| compound | symmetry | theory | width of the hyperbolic frequency range [eV] | ⟨ε_2^inter⟩ (800–2500 nm) |
|---|---|---|---|---|
| Ge1 Ir2 Si1 Y1 | P4/nmm | DFT-r2SCAN | 0.00 | 31 |
| intermetallic Sc3Pd4Zn | R-3m | DFT-r2SCAN | 0.00 | 24 |
| intermetallic Sc5Cu2 | C2/c | DFT-r2SCAN | 0.00 | 33 |
| intermetallic LaMgCu2Zn2 | P-3m1 | DFT-r2SCAN | 0.00 | 43 |
| Sc3Au4Zn2 | Amm2 | DFT-r2SCAN | 0.00 | 37 |
| CrB-type tantalum monoboride | - | DFT-r2SCAN | 0.00 | 32 |
| intermetallic CuAuIn | Imma | DFT-r2SCAN | 0.00 | 45 |
| YMg5 | P6/mmm | DFT-r2SCAN | 0.00 | 38 |
| La5AuIn2 | Pbam | DFT-r2SCAN | 0.00 | 43 |
| PrPtGa | Pnma | DFT-r2SCAN | 0.00 | 49 |
| intermetallic Ti2Pd2Zn | P4/mbm | DFT-r2SCAN | 0.00 | 46 |
| MgCuAu4Al2 | R-3m | DFT-r2SCAN | 0.00 | 21 |
| TiMoN2 | P4/mmm | DFT-r2SCAN | 0.00 | 58 |
| intermetallic Mg2PtZn6 | C2/m | DFT-r2SCAN | 0.00 | 54 |
| SrZn2Ga | Amm2 | DFT-r2SCAN | 0.00 | 32 |
| intermetallic SrAu2In4 | Cmmm | DFT-r2SCAN | 0.00 | 52 |
| intermetallic La3NiIn11 | P4/mmm | DFT-r2SCAN | 0.00 | 47 |
| intermetallic MgIn2 | P2/m | DFT-r2SCAN | 0.00 | 76 |
| MnSbS2 | R-3m | DFT-r2SCAN | 0.00 | 19 |
| intermetallic Sr2InBi5 | I4/mmm | r2SCAN+rVV10 | 0.00 | 55 |
| Mg3Ag4Al4 | Immm | DFT-r2SCAN | 0.00 | 52 |
| lanthanum rhodium copper silicide (La3Rh2Cu2Si4) | Immm | DFT-r2SCAN | 0.00 | 34 |
| intermetallic Mg4Pd3Ga | P4/mmm | DFT-r2SCAN | 0.00 | 40 |
| LaNi4Pd | Cmmm | DFT-r2SCAN | 0.00 | 39 |